DFT results

Q: What does PBEsol give for Nb_6 on monolayer h-BN (before reaction with the surface) (remark: the same calculation in r2SCAN+rVV10 missed its lab check)?
A: The energy of the heaped or upright form less the flat-lying form is -1.21 eV.

Q: What does ωB97M-V//ωB97X-D3(BJ) give for the gas-phase dissociation AlF2I → AlF2 + I (remark: not checked against measurements)?
A: The BDE at 0 K is 3.46 eV.

Q: What does r2SCAN give for F on O's site in amorphous In-Zn oxide (In:Zn = 1:3) (charge -1, as a fluoride ion, with two electrons trapped near it, with F bonded to In at 2.14 Å, In at 2.18 Å, In at 2.20 Å) (remark: a learned potential made the glass; in a larger cell the conduction band may take its electrons)?
A: The highest defect-mode frequency in the harmonic, fixed-host approximation is 420 cm^-1 and the Bader charge on that F atom is -0.79 e.

Q: What does DD-PBE0 on HSE06 geometries give for a vacant O site in zircon-type hafnium silicate (charge +1, spin 1/2, about Cs symmetry, nucleus: Hf with 8 O at 2.09 to 2.27 Å, 3.65 Å from the atom with the most spin) (remark: this charge is never the stable one; the isotropic part lacks core polarization)?
A: The ¹⁷⁷Hf isotropic hyperfine parameter a_iso is 23.3 MHz and the ¹⁷⁷Hf anisotropic hyperfine parameter b (A∥ = a + 2b) is 1.95 MHz.

Q: What does ωB97X-D3(BJ) give for gaseous GeS2 (name: germanium disulfide)?
A: The Ge partial atomic charge (Hirshfeld) is 0.44 e and the Hirshfeld atomic charge of each S is -0.22 e.

Q: What does HSE06 on r2SCAN+rVV10 geometries give for vacancy-containing CaTiO3 perovskite (1 Ti-site and 2 O-site vacancies in 8 formula units) (most stable configuration found, fully relaxed cell, P1 symmetry) (remark: not checked against measurements)?
A: The theoretical E_g is 3.7 eV.

Task: estimate the optB88-vdW//rev-vdW-DF2 result for cyclo[C(CH2CH3)(SiCl3)CHCHCHCH]* dissociation to (EtCp)* and SiCl3* over Ru/Si-terminated RuSi(110) in the CsCl structure (remark: the same calculation in rev-vdW-DF2 missed its lab check; a much lower path may exist).
Answer: E_a from the adsorbed reactant 1.23 eV and transition-state energy referenced to the vapour-phase reactant 0.31 eV

Task: estimate the HSE06 ΔSCF on r2SCAN+rVV10 geometries result for a C atom (bonded to H and 2 C, and to Ga of the surface) of intact adsorbed InCp on a-InGaZnO4 (6.9 OH/nm²) (adsorption density 0.86 nm⁻²) (remark: not checked against measurements; one small patch, and a learned potential made the glass; the surface is metastable, as it has a lower form; partly dissociated, with a bond stretched by over 18%).
Answer: core-level C 1s binding-energy shift (relative to C bonded to H, 2 C and In in gaseous InCp) -1.23 eV

Task: estimate the HSE06-D3(BJ)//r2SCAN+rVV10 result for the etch step (*Si)SiF3 + H(g) → *Si• + SiHF3(g) (H• breaking the last Si-Si back bond; once the site has reacted with 2 F2) on Si(111) terminated with one F per outermost Si atom (lateral cell area of 1.15 nm²) (remark: not checked against measurements; an adsorbed atom starts beneath the surface).
Answer: initial-state adsorption energy E_ads (negative values indicate binding) 0.00 eV, ΔE_rxn (separated reactants → separated products) -2.09 eV, energy of the adsorbed product state with respect to the separated reactants -2.42 eV and E_des(product) 0.33 eV

Task: estimate the rev-vdW-DF2//r2SCAN+rVV10 result for the reaction Al(OCH3)2* + F* + Si(CH3)3(OCH3)(g) → Al(OCH3)3* + SiF(CH3)3(g) at a top Al atom (originally bonded to 2 O and 2 F) on amorphous Al2O3 with 7.2 F per nm² (1.11 nm² cell) (remark: not checked against measurements; a state may be metastable; one patch of a glass that a learned potential made; the surface is metastable, as it has a lower form).
Answer: ΔE_uptake of the ligand 0.33 eV

Task: estimate the PBEsol on rescaled r2SCAN geometries result for an unsupported 0.69-nm-thick nanosheet with (100) faces, made of niobium arsenide (#109) ([010] transport, 4 ML slab, 300 K) (remark: not checked against measurements; a slightly lower magnetic state may exist).
Answer: ballistic conductance divided by width (G_b/W) 4.42 G₀/nm, ballistic electrical conductance divided by cross-section area 0.497 ×10¹⁵ S/m², ballistic conductance per area normalized to the bulk value 9.16 and fraction of bulk conductivity at the same constant scattering time 4.43

Task: estimate the PBE0-D3(BJ)//ωB97X-D3(BJ) result for gaseous MoO3 (name: molybdenum trioxide) (remark: not checked against measurements).
Answer: VIE 11.37 eV, vertical first electron affinity 2.95 eV, electron affinity E(optimized neutral) − E(optimized anion) 3.14 eV and VDE (anion) 3.37 eV

Q: What does CCSD(T)//ωB97X-D3(BJ) give for the gas-phase dissociative ionization e⁻ + AlHI → AlH⁺ + I + 2 e⁻ (remark: not checked against measurements)?
A: The thermochemical threshold E_th(0 K) is 10.40 eV.

Task: estimate the r2SCAN+rVV10 result for a 3-atom Ag cluster on α-cristobalite SiO2(101) with 4.9 single silanols per nm² (unreacted with the surface) (remark: this method missed its lab check; may include a change of the surface itself).
Answer: energy of the heaped or upright form less the flat-lying form -0.02 eV

Task: estimate the LC-ωPBE-D3(BJ)/SMD//B3LYP-D4 result for the aqueous oxidation of the Si-Si bond of SiH-Si across the dimer of a nine-atom cage cut from Si(100) and capped with H (a cluster model of silicon) by H2O2 (3 additional H2O treated explicitly, etchant at 1 mol dm⁻³, oxidation in one elementary step as an alternative to the lowest route found) (remark: this method missed its lab check).
Answer: ΔG‡ at 25 °C (maximum rise in G from the reactants or any prior minimum) 154.3 kJ mol⁻¹

Task: estimate the ωB97M-V//ωB97X-D3(BJ) result for the gas-phase reaction CrI2⁻ → CrI + I⁻ (remark: not checked against measurements).
Answer: dissociation energy at 0 K 2.44 eV

Q: What does PBE0-D3(BJ)//ωB97X-D3(BJ) give for the gas-phase dissociative ionization e⁻ + SeMe2 → SeMe⁺ + CH3 + 2 e⁻ (remark: not checked against measurements)?
A: The thermochemical threshold E_th(0 K) is 11.41 eV.

Task: estimate the RPBE ΔSCF on r2SCAN+rVV10 geometries result for a C atom (bonded to 3 H and C; one of 2 alike) of intact adsorbed Ru(EtCp)2 on bare Rh(111) (coverage 1.01 per nm²) (remark: not checked against measurements; partly dissociated, with a bond stretched by over 18%).
Answer: core-level C 1s binding-energy shift (relative to C bonded to 3 H and C in gaseous Ru(EtCp)2, after adding the adsorbate-free surface's work function) -0.91 eV

Task: estimate the LAK on r2SCAN geometries result for substitutional Ge_(1−x)Sn_x (Fd-3m, x = 3.12%, [Sn] = 1.4×10²¹ cm⁻³) (neutral dopants arranged periodically, fixed undoped r2SCAN cell, without spin-orbit interaction, E_c evaluated at L) (remark: not checked against measurements).
Answer: E_V(doped) − E_V(undoped) with the host cores aligned 0.042 eV, unfolded spectral weight of the valence band maximum 98 %, percentage contribution of tin to the valence band maximum (VBM) 4.9 %, conduction-band shift ΔE_c relative to the undoped crystal, aligned at the host cores 0.035 eV, retained spectral weight at the conduction band minimum (CBM) 96 % and proportion of the CBM wavefunction residing on Sn 2.2 %

Q: What does r2SCAN+rVV10 give for the reaction Co(C5H5)(CO)* → Co(C5H5)* + CO* (further dissociation; following CoCp(CO)2 → Co(C5H5)(CO)* + CO*; the grafted Co is bonded to three Ir of the surface) on bare Ir(111) surface (1.02 nm² slab cell) (remark: a structure isn't fully relaxed; other bonds change too; the initial surface has a lower form)?
A: The ZPE correction to the reaction energy is 0.01 eV.

Q: What does B3LYP-D4/C-PCM with no outer waters give for aqueous [Ga(C6H5O2)(H2O)4]²⁺ (octahedral, singlet, ligand bound by 1 phenolic O and 1 phenolic OH, protonated at coordinated phenolic O; ligand, in any protonation state: catecholate)?
A: The r(O–H) for the most positive H is 0.975 angstrom, the zero-point vibrational energy is 525.4 kJ mol⁻¹ and the gallium coordination number (CN) is 6.

Task: estimate the ωB97M-V//r2SCAN+rVV10 result for the reaction Zr(PMe3)* + PMe3(g) → Zr(PMe3)2* at the added Zr atom (originally bonded to 6 F) on β-ZrF4(100) bearing one additional ZrF4 unit (lateral cell area of 1.54 nm²) (remark: not checked against measurements; a state may be metastable).
Answer: ΔE_uptake of the ligand -1.13 eV

Task: estimate the r2SCAN+rVV10 result for Ru_2 on clean tetragonal W2N(001) (β-Mo2N structure) (lowest-energy geometry found, no chemical reaction with the support) (remark: this method missed its lab check; rests on an intact structure that is metastable against reacting with the surface; the slab's magnetism may be an artefact; the surface is metastable, as it has a lower form).
Answer: E_b/n relative to isolated adatoms (positive = attractive) -0.10 eV, E_detach (one atom to an isolated adatom) -0.20 eV, energy per atom relative to the bulk metal 1.15 eV and per-atom atomization energy of the supported cluster, to free atoms and the bare surface 5.52 eV

Q: What does binary-encounter-Bethe (BEB) theory on Hartree-Fock orbitals with an ωB97M-V threshold give for gaseous InMe2(NiPr2) (name: (diisopropylamido)dimethylindium) (remark: not checked against measurements)?
A: The total cross section for ionization by electron impact at 50 eV is 26.7 Å², the total cross section for ionization by electron impact at 70 eV is 28.4 Å², the total cross section for ionization by electron impact at 100 eV is 27.8 Å², the total cross section for ionization by electron impact at 200 eV is 22.2 Å², the total cross section for ionization by electron impact at 500 eV is 13.1 Å² and the total cross section for ionization by electron impact at 1000 eV is 8.01 Å².